The reaction Si2H6(g) → SiH3* + SiH3* (dissociative adsorption) at the two atoms of one dimer (bare Ge and bare Ge) on strained Si0.5Ge0.5(001)-(2×1):H, lattice-matched in plane to Si (−2.0%), with the reaction site excluded from the H coverage (2.36 nm² cell) was studied in r2SCAN+rVV10 (remark: one random arrangement of the alloy), where its zero-point energy correction to the activation energy from the adsorbed state equals 0.02 eV, its ZPE correction to the transition state energy, referenced to the separated reactants equals 0.04 eV, its zero-point correction to E_ads before reaction equals 0.02 eV and its difference in zero-point energy between the product and the separated reactants (product minus reactants) equals 0.04 eV.
2H-MoSe2 (P63/mmc) with As on 2.08% of the Se sites (6.7×10²⁰ cm⁻³) (bulk layered crystal, periodic array of neutral dopants, at the undoped r2SCAN+rVV10 lattice, no spin-orbit coupling) was studied in HSE06 on r2SCAN+rVV10 geometries (remark: not checked against measurements; the sampled k-points may miss some valleys), where its hole Fermi energy measured down from the top of the valence band equals 0.305 eV and its height of the conduction-band minimum (CBM) above the Fermi energy equals 1.593 eV.